{"formula": "free pair of neutral oxygen and tellurium atoms", "case": "lowest-lying state found, measured from the free-atom dissociation limit", "xc": "scalar-relativistic CCSD(T)", "remark": "not checked against measurements", "interaction potential at an internuclear distance of 1.1 Å [eV]": 39.90, "interaction potential at an internuclear distance of 1.2 Å [eV]": 21.38, "interaction potential at an internuclear distance of 1.3 Å [eV]": 10.02, "interaction potential at an internuclear distance of 1.4 Å [eV]": 3.255, "interaction potential at an internuclear distance of 1.5 Å [eV]": -0.624, "interaction potential at an internuclear distance of 1.6 Å [eV]": -2.709}
{"formula": "amorphous Ga-Zn oxide (Ga:Zn = 2:1)", "case": "O atom (bonded to 1 Ga and 3 Zn; 3.32 Å from the defect) at an O vacancy (charge 0; the missing O was bonded to 1 Ga and 2 Zn; nearest metals Zn at 1.3 Å, Ga at 1.8 Å, Zn at 2.8 Å, Ga at 3.0 Å and Zn at 3.1 Å)", "xc": "LAK on r²SCAN geometries", "remark": "such values missed their lab check; a learned potential made the glass; includes a lasting rearrangement of the glass", "¹⁷O NMR quadrupolar coupling parameter C_Q [MHz]": 1.39}
{"formula": "wurtzite GaN with Lu on 16.7% of the cation sites", "case": "(0001) film at 0% biaxial strain, one quasi-random Ga40Lu8N48 cell", "xc": "r²SCAN", "remark": "not checked against measurements", "squared thickness-mode coupling factor k_t² [%]": 4.4}
{"formula": "gaseous ZrCp(NMe2)2⁻", "case": "singlet, anion of: (cyclopentadienyl)bis(dimethylamido)zirconium", "xc": "ωB97X-D3(BJ)", "remark": "a ground state's spin is unsure; more diffuse functions might bind the anion more; the ion is at best metastable", "net atomic charge of zirconium in the Hirshfeld scheme [e]": 0.24, "Hirshfeld (stockholder) charge of coordinated cyclopentadienyl [e]": -0.51, "min. Hirshfeld charge, single NMe2 ligand [e]": -0.39, "maximum Hirshfeld group charge q(NMe2) of an individual dimethylamido ligand [e]": -0.35}
{"formula": "amorphous In-Ga-Zn-O (In:Ga:Zn = 1:1:4)", "case": "Zn atom (bonded to 4 O; 3.68 Å from the defect) at an O vacancy holding one H (charge +1; as H on metal; the missing O was bonded to 1 Ga and 2 Zn; nearest metals Zn at 1.9 Å, Ga at 1.9 Å, Zn at 2.3 Å, Zn at 3.5 Å and In at 3.6 Å)", "xc": "r²SCAN", "remark": "such values missed their lab check; a learned potential made the glass", "C_Q(⁶⁷Zn) [MHz]": -10.7, "EFG tensor asymmetry": 0.87}
{"formula": "a-In-Ga-O (cation ratio In:Ga = 2:1)", "case": "O atom (bonded to 2 In and 2 Ga; 2.44 Å from the defect) at interstitial H (charge +1; as a hydroxyl; nearest metals Ga at 2.4 Å, In at 2.4 Å, Ga at 2.6 Å, Ga at 2.6 Å and In at 2.8 Å)", "xc": "HSE06 on r²SCAN geometries", "remark": "such values missed their lab check; a learned potential made the glass; includes a lasting rearrangement of the glass; the sign means little, as η is near 1", "¹⁷O NMR quadrupolar coupling parameter C_Q [MHz]": 1.73}
{"formula": "clean rutile TiO2(110) surface", "case": "surface Ti atom (bonded to 5 O, and to O of the adsorbate; 1.2 Å below the adsorbate-free surface's top heavy atom) beside the adsorbed product of the step MoO2Cl2 → MoO2Cl* + Cl*, surface coverage 0.87 nm⁻²", "xc": "PBEsol ΔSCF on r²SCAN+rVV10 geometries", "remark": "its lab check passed, but had no case like this; its calibration, in a metal, may not carry over; the product may have lower forms; less sure for a transition metal in a compound", "EB(Ti 2p3/2) (adsorbate-free surface E_vac = 0, calibrated to one experimental line) [eV]": 463.53}
{"formula": "gas-phase reaction RuH2(PF3)4 → RuH(PF3)4 + H", "xc": "PBE0-D3(BJ)", "Ru-H bond distance to the departing ligand in the reactant complex [angstrom]": 1.634, "overall Wiberg-Mayer bond order between the leaving ligand and the rest of the complex": 0.53, "relaxed force constant of the bond that breaks [N/m]": 225, "Bader charge of the leaving ligand in the reactant [e]": -0.17, "electronic dissociation energy to unrelaxed fragments [kJ mol⁻¹]": 327}
{"formula": "Se interstitial within a freestanding 2H-WSe2 monolayer", "xc": "HSE", "remark": "the same atoms are lower as another defect; such values missed their lab check", "charge-state transition level (2+/+) referenced to the VBM [eV]": -0.10, "charge-state transition level (2+/+) under the CBM [eV]": 2.17, "Fermi-level position of the +2/+1 charge-state transition, with the vacuum level as zero [eV]": -5.57, "charge-state transition level (+/0) referenced to the VBM [eV]": 0.78, "charge-state transition level (+/0) under the CBM [eV]": 1.30, "Fermi-level position of the +1/0 charge-state transition, with the vacuum level as zero [eV]": -4.70}
{"formula": "Al-doped Pca21 HfO2 (Al_Hf + V_O pair at a head-to-tail 90° DW, wall plane (011))", "case": "a twin that exchanges b and c, by the operation (a,c,b), charge +1, defect at (0, 0, 0) and (0.25, -0.25, -0.25) of the non-polar parent's cell, 3-fold O site, one defect per 74 Å² of wall", "xc": "PBEsol on r²SCAN+rVV10 geometries", "remark": "not checked against measurements; the periodic cell distorts the wall's potential step; uncorrected for its images' field, which can attract the wall", "abs(E_domain 1 − E_domain 2) of the defect [eV]": 0.000}
{"formula": "VSi2", "sg": "P6222, hexagonal", "case": "freestanding (0001) thin film (t = 0.21 nm), 1 ML thick", "xc": "r²SCAN", "remark": "magnetic here, unlike the bulk, perhaps spuriously", "electronic density of states at the Fermi energy, N(EF) [states/(eV atom)]": 0.654}
{"formula": "gas-phase ion-pair formation e⁻ + SiMe2(OSiMe3) → SiMe2⁺ + OSiMe3⁻ + e⁻", "xc": "r²SCAN-D4//ωB97X-D3(BJ)", "remark": "not checked against measurements", "thermochemical threshold Eth(0 K) [eV]": 9.38}
{"formula": "pristine α-Al2O3(0001)", "case": "ligand transfer O* + NbCl5 → O-NbCl4* + Cl*, which hands Cl to a top Al atom (originally bonded to 3 O), 1.37 nm^2 surface supercell", "xc": "transition-state theory on r²SCAN+rVV10", "remark": "not checked against measurements; a higher saddle may lie on the way", "log10 k_ads→TS (s⁻¹) at 150 °C, adsorbed state as reactant": 11.8, "log10 k_ads→TS (s⁻¹) at 250 °C, adsorbed state as reactant": 12.0, "log10 k_ads→TS (s⁻¹) at 350 °C, adsorbed state as reactant": 12.1}
{"formula": "β-Si3N4", "case": "Be_Si defect, -2 charge state, 1 × 10²⁰ defects per cm³, excluding scattering by free carriers, isotropic average", "xc": "r²SCAN + T-matrix and Boltzmann transport", "remark": "this method missed its lab check on dopants that give free carriers; the defect's scattering is probably a little low; the change in the bonds probably reaches beyond the atoms calculated; this method makes the pure crystal's conductivity far too high", "added lattice thermal resistivity Δ(1/κL) at room temperature [m K/kW]": 1.3}
{"formula": "ZnTe", "sg": "F-43m", "case": "interstitial Ni", "xc": "DD-RSH-CAM", "remark": "a lower state may be missing; spin-orbit coupling matters here, and is left out; less sure for a partly filled d or f shell; this method missed its lab check", "charge-state transition level (2+/+) referenced to the VBM [eV]": 0.75, "charge-state transition level (2+/+) under the CBM [eV]": 2.06}
{"formula": "amorphous Ga2O3 (a-Ga2O3)", "case": "O atom (neighbours Ga at 1.84 Å (which has 4 O), Ga at 1.87 Å (4 O), Ga at 2.08 Å (5 O); 3.33 Å from the defect) at an O vacancy (charge +2; the missing O was bonded to 3 Ga; nearest metals Ga at 2.2 Å, Ga at 2.3 Å, Ga at 2.7 Å, Ga at 3.3 Å and Ga at 3.8 Å)", "xc": "r²SCAN ΔSCF", "remark": "not checked against measurements; a learned potential made the glass; without the cell's charged background, about 0.2 eV higher per unit of positive charge", "O 1s BE shift vs. mean O BE of the defect-free film [eV]": 0.23}